At the r2SCAN with HSE06 band edges level, B at the Ga position (B_Ga) in rhombohedral ZnInGaO4 (R3m) (under the most favourable growth conditions for the dopant, Δμ_B = -2.19 eV and Δμ_Ga = -0.8 eV relative to the elemental phases) (remark: not checked against measurements) shows a defect formation energy ΔHD,q (q = +2, EF = EV) of 0.84 eV, a defect formation energy ΔHD,q (q = 0, EF = EV) of 2.17 eV and a midgap formation energy of 2.17 eV.

At the rev-vdW-DF2//r2SCAN+rVV10 level, the reaction Si3H8(g) → SiH(SiH3)2* + H* (dissociative adsorption) at the two atoms of one dimer (bare Ge and bare Ge) on H-terminated Ge(001)-(2×1) except at the reaction site (cell cross-section 2.56 nm² parallel to the surface) (remark: r2SCAN+rVV10 missed its lab check on barriers) shows an Ea from the adsorbed state of 0.62 eV, a saddle-point energy relative to the separated reactants of 0.06 eV, a backward reaction barrier of 1.67 eV and an overall energy barrier (largest rise from any state to a later one) of 0.62 eV.

At the RPBE on rescaled r2SCAN geometries level, a freestanding nanowire (growth direction [110], diameter 1.21 nm) of cubic TiN (Fm-3m) (36-atom Ti18N18 repeat unit) shows a highest atom-resolved magnetic moment of 0.62 Bohr magnetons, a minimum atomic magnetic moment m_min (negative when opposite to the largest moment) of -0.62 Bohr magnetons and a Σμ_i over all atoms in the 36-atom cell of 0.01 Bohr magnetons.

At the r2SCAN+rVV10//rev-vdW-DF2 level, SiCl3CH2CHCH2(ads) → SiCl2CH2CHCH2(ads) + Cl(ads) on Si-terminated IrSi(011) (axes b < a < c) (remark: the same calculation in rev-vdW-DF2 missed its lab check) shows an Ea from the adsorbed reactant of 0.75 eV and an energy of the activated complex relative to the reactant in the gas phase of -0.85 eV.

At the HSE level, Ni on Si's site in diamond cubic Si (Fd-3m) (charge -2, spin 1, about C3v symmetry, nucleus: Ni with 4 Si at 2.25 to 2.26 Å, part of the defect and with the most spin) (remark: transition-metal guests' couplings missed their lab check; much of the isotropic part may be the PAW potential's error; the orbital term is left out, and may be large) shows an isotropic component of the nickel-61 hyperfine tensor of 21.4 MHz.

At the ωB97M-V//r2SCAN+rVV10 level, amorphous SiO2 with 4.1 F per nm², with adsorbed CO (molecular adsorption, coverage 0.69 nm⁻²) (remark: not checked against measurements; one small patch, and a learned potential made the glass; the surface is metastable, as it has a lower form) shows an adsorption energy E_ads (negative = exothermic) of -0.21 eV.

At the optB88-vdW on rev-vdW-DF2 geometries level, an ordered monolayer of the alkyne C20H38 (R-C≡CH → RCC* + ½ H2, R = octadecyl) on pristine Cu(100) (remark: this kind of calculation missed its lab check) shows a packing density with the lowest energy per molecule among 3.94, 4.51 and 5.26 of 3.94 molecules/nm².

According to GGA-PBEsol, P42/nmc tetragonal Hf0.5Zr0.5O2, Sc on 6.25% of cation sites, compensating O vacancies on 1.56% of O sites (coherent with the (111) plane of the polar phase at -1% biaxial strain, in its own most stable orientation, one SQS supercell (Hf15Zr15Sc2O63)) (remark: the same calculation in r2SCAN+rVV10 missed its lab check) has a one third of the trace of the static dielectric tensor at fixed strain of 45.8, a static ε^S33 in the film frame, fourfold axis at ~55° to the film normal of 54.7, a smallest principal value of εr^S (static) of 21.1, an intermediate principal low-frequency dielectric constant at constant strain, ionic plus electronic of 48.5 and a largest principal static dielectric constant at fixed strain of 67.8.

According to transition-state theory on r2SCAN+rVV10, the reaction [C2H3N3]* + Ru(tmm)(CO)3 → [C2H3N3]Ru(tmm)(CO)2* + CO (Ru(tmm)(CO)3 = tricarbonyl(trimethylenemethane)ruthenium) at a full inhibitor layer of 1,2,4-triazole (bound by triazole → C2H3N3*; 3.8 per nm²) on bare Ru(0001) (1.57 nm² cell, gas at 10 Pa) (remark: not checked against measurements; from a constrained structure, not a true saddle; the separated products may be too high; with estimated vibrations) has a log10(net TOF / s⁻¹) at 150 °C, without competing reactions of -11.7, a log10(net TOF / s⁻¹) at 250 °C, without competing reactions of -9.7 and a log10(net TOF / s⁻¹) at 350 °C, without competing reactions of -8.3.

At the r2SCAN+rVV10 level, the reaction O-H* + SiH2(NEt2)2 → O-SiH2(NEt2)* + HNEt2 (first ligand exchange) on hydroxylated monoclinic HfO2(-111), with 2.3 terminal OH and 2.3 bridging OH per nm² (1.31 nm² cell) (remark: not checked against measurements; the reference surface relaxed to a lower form) shows a binding energy before reaction (negative if bound) of -1.31 eV, an overall reaction energy, from separated reactants to separated products of -0.26 eV and an E(separated products, best site found) − E(separated reactants) of -1.56 eV.

According to LAK on r2SCAN geometries, InP (F-43m) with C on 3.7% of the In sites (7.3×10²⁰ cm⁻³) (periodic array of neutral dopants, at the undoped r2SCAN+rVV10 lattice, site symmetry 3m, no spin-orbit coupling) (remark: not checked against measurements; another form is close in energy, and other methods may prefer it; one dopant per cell can't show mixed charge states) has a number of free carriers per dopant atom in the host bands of 0.00.

At the r2SCAN+rVV10 level, wurtzite ZnO with Mg on 25% of the cation sites (stress-free, one quasi-random Zn36Mg12O48 cell) shows a mean BEC of Zn perpendicular to c of 2.03 e, an average Born effective charge of Zn along the c axis of 2.08 e, a mean BEC of Mg perpendicular to c of 1.90 e, an average Born effective charge of Mg along the c axis of 1.96 e, a mean BEC of O perpendicular to c of -2.00 e and an average Born effective charge of O along the c axis of -2.05 e.

According to RPBE, Cl substituting for Al at the Σ5 (210)[001] symmetric tilt grain boundary in CsCl-type RuAl (one solute atom per 1.19 nm²) (remark: not checked against measurements) has an effect of solute on work of separation, per solute atom, Rice-Wang (positive = cohesion-enhancing, negative = embrittling), ground-state solute site on either fracture surface of -3.65 eV.

According to rev-vdW-DF2 on r2SCAN+rVV10 geometries, one N2 molecule in amorphous Si36N22C28H54 (SiCN:H, [H] = 39 at.%) (at the bottleneck in one periodic cell, closest contact 2.41 Å between N of the gas and H of the glass, opening centred 1.78 Å from the nearest atom of the undisturbed structure) (remark: not checked against measurements; the glass is a bond-switching model; the top is approximate, as no saddle converged) has a permeation activation energy EP (maximum along the most favorable pathway through the glass, measured from the free gas) of 0.16 eV and an overall diffusion barrier along the optimal minimum-energy path (MEP) through the glass, referenced to the lowest-energy site of 0.42 eV.

At the r2SCAN + SOC + Boltzmann transport with a constant mean free path level, hexagonal SrIn3 (P63/mmc) (r2SCAN lattice parameters and atomic positions) (remark: the same calculation in r2SCAN missed its lab check) shows an apparent carrier concentration from the magnitude of the mean Hall coefficient at 295 K of 1.72 ×10²² cm⁻³ and a ratio of Hall mobility to mean free path (in nm) at 295 K of 2.51 cm2/V·s.

At the G0W0@r2SCAN + r2SCAN relaxation energies level, Se at the N position (Se_N) in α-Si3N4 (P31c) (6c Wyckoff site, 3 Si neighbors, mean distance 1.73 Å) (remark: a charge may not be stable; the host's gap may be too narrow; not converged with the cell's size; not checked against measurements) shows a (-/2-) double acceptor level above the valence band of 5.53 eV.

At the rev-vdW-DF2 level, the conversion of adsorbed Al(C2H5)3Br and adsorbed TiBr3 into adsorbed Al(C2H5)2Br and adsorbed Ti(C2H5)Br3 on Al-terminated Al3Ti(110) (remark: this method missed its lab check; the program warned about an electronic state; the barrier may be too low, as DFT didn't follow the whole path; a reactant or product has no intact minimum) shows an activation energy Ea (reference: reactants adsorbed separately) of 0.38 eV.

According to RPBE//r2SCAN+rVV10, the reaction H(g) → H(surface) on H adsorbed on clean Ni(110), coverage 17.7 nm⁻² (simulation cell with a 0.68 nm² cross-section parallel to the surface) (remark: r2SCAN+rVV10 missed its lab check; its electronic state is in doubt) has a mean reaction energy between zero coverage and this coverage of -2.54 eV.

According to HSE, Mg at the Si position (Mg_Si) in 4H-SiC (at the k site of Si, total magnetic moment 2 μ_B for q = 0 and 1 μ_B for q = -1) (remark: the carrier changes its orbital on the way; such barriers missed their lab check, and real ones can be far lower) has a Marcus-theory energy barrier to hole capture, initial charge -1 of 0.12 eV.

At the B2GP-PLYP-D3(BJ)//ωB97X-D3(BJ) level, the gas-phase ion-pair formation e⁻ + GaMe2(NH3) → GaMe(NH3)⁺ + CH3⁻ + e⁻ (remark: not checked against measurements) shows a thermodynamic energy threshold E_thr at 0 K of 8.26 eV.

At the r²SCAN level, an N vacancy near the interface of pseudomorphic Al0.25Ga0.75N on GaN(0001) (1.0 Å into the Al0.25Ga0.75N from interface 1, the Ga face, (0001), of GaN against Al0.25Ga0.75N, at a site bonded to 4 Ga) (remark: one site in one model; the same calculation in HSE06 missed its lab check) shows an effective correlation energy U for defect charge q = +2 of -0.03 eV, an effective correlation energy U for defect charge q = +1 of 2.57 eV and an effective correlation energy U for defect charge q = 0 of 0.15 eV.

At the r2SCAN+rVV10 level, the reaction Hf* + 4 F* + 3 SiI4(g) → Hf vacancy + HfFI3(g) + 3 SiFI3(g) at a top Hf atom (originally bonded to 6 F) on HfF4(100) (simulation cell with a 1.52 nm² cross-section parallel to the surface) (remark: this method missed its lab check on which materials etch) shows a ΔE_overall per atom removed of 2.91 eV.

At the PW6B95-D3(BJ)//ωB97X-D3(BJ) level, the reactant complex of the gas-phase ligand exchange MoH2Cp2 + Al(CH3)3 → MoH(CH3)Cp2 + AlH(CH3)2 (singlet) (remark: not checked against measurements) shows a 298 K enthalpy referenced to the isolated reactants of -78.2 kJ/mol.

At the RPBE on rescaled rev-vdW-DF2 geometries level, Ni in place of one Nb atom 0.7 Å below the Si-terminated NbSi2(10-12) surface (remark: the same calculation in rev-vdW-DF2 missed its lab check on pure metals) shows a substitutional defect formation energy E_f (μ_Ni from ferromagnetic bulk Ni, μ_Nb from bulk Nb) of 0.75 eV and a segregation energy E_seg with respect to the same type of site at a depth of 4.1 Å (negative if this site is favoured) of -1.52 eV.

At the RPBE//rev-vdW-DF2 level, the CH2NH2* fragmentation step giving CH2* + NH2* on a NiAl(110) slab with an Al/Ni mixed termination shows an Ea from the adsorbed reactant of 1.22 eV.

At the ωB97M-V//ωB97X-D3(BJ) level, gaseous [GaH3]2 (name: gallium trihydride dimer) (remark: not checked against measurements) shows an adiabatic ionization energy (AIE) with the cation as a loose complex of fragments of 8.94 eV, an adiabatic electron affinity (rearranged anion) of 0.65 eV and a VDE of the rearranged anion of 2.91 eV.

According to HSE06 on r2SCAN geometries (VASP), Y_Ga at the (111) extrinsic stacking fault in cubic GaAs (F-43m) (q = 0, with respect to the same defect in the bulk) (remark: not checked against measurements) has a relative defect energy ΔE at a cubic (k) site 1.2 Å from the fault mid-plane towards the anion-polar face of -0.115 eV and a site energy at 2.0 Å from the fault center toward the cation face (hexagonal stacking) of -0.071 eV.

According to r²SCAN, tetragonal (P42/nmc) HfO2 doped with 12.5 cation% Ce clustered on neighboring cation sites (no applied stress or strain, modeled with a Hf28Ce4O64 cell) (remark: the same calculation in r2SCAN+rVV10 missed its lab check; the tetragonal cell is distorted, and is tetragonal only on average; the cell is held, and may deform if free; functionals disagree widely) has a one third of the trace of the static dielectric tensor at fixed strain of 29.8, a smallest principal value of εr^S (static) of 21.0, an intermediate principal low-frequency dielectric constant at constant strain, ionic plus electronic of 31.7 and a largest principal static dielectric constant at fixed strain of 36.7.

According to scalar-relativistic r2SCAN, a free pair of neutral argon and hafnium atoms (different orbitals for different spins, lowest state found) has a net number of unpaired electrons at 0.3 Å of 2, a net number of unpaired electrons at 0.35 Å of 2, a net number of unpaired electrons at 0.4 Å of 2, a net number of unpaired electrons at 0.45 Å of 0.00, a net number of unpaired electrons at 0.5 Å of 0.00 and a net number of unpaired electrons at 0.6 Å of 0.00.

At the LAK + Landauer transport level, the W impurity in a Σ13 [-111](431) symmetric tilt boundary of BCC Mo (sitting substitutionally on Mo positions, solute excess counted as 0.99 solute atoms per nm²) (remark: the same calculation in r2SCAN missed its lab check on pure metals' clean boundaries; the solute hardly binds there; the solute's site lies off the boundary plane; may not be converged) shows a ΔγGB (specific resistance change from the clean GB) of -0.004 fΩ m², a specific resistance of 0.859 fΩ m², an average reflection probability R of 49.5 % and a ballistic Landauer conductance per unit area of 0.5758 ×10¹⁵ S/m².

At the r2SCAN+rVV10 level, atomic H adsorbed on fluorinated monoclinic ZrO2(-111), with 18.0 F per nm² (adsorbate loading of 0.75 per nm²) (remark: the surface is metastable, as it has a lower form; a bond of the surface opens) shows a net Bader charge of the adsorbate of 0.76 e, a vacuum-level change caused by the adsorbate of -0.20 eV and an unsigned net spin moment of the adsorbate by Hirshfeld population analysis of 0.00 Bohr magnetons.

At the RPBE//rev-vdW-DF2 level, CHC adsorbed on Al/Sc-terminated Al3Sc(111) precovered with 13.8 Al per nm² (1.16 nm² cell) (remark: the same calculation in rev-vdW-DF2 missed its lab check on clean surfaces) shows an energy of formation from CH4(g) and H2(g) of 3.71 eV and a change in E_ads with respect to the pristine surface (positive = less strongly bound) of 0.00 eV.